Calculated properties

DFT-PBEsol predicts that MnPtTe2 (P-3m1) has a total magnetic moment per atom of 0.93 μB/atom. DFT-PBE gives EuZnSe2 (R-3m) a total magnetic moment per atom of 1.74 μB/atom. PBE+rVV10L predicts that VTaSe₄ (No. 187) (+0.8% (0001) biaxial strain) has a total magnetic moment per atom of 0.15 μB/atom. DFT-PBEsol gives CoPtAl2 (P3m1) (remark: doubtful) a total magnetic moment per atom of 0.30 μB/atom.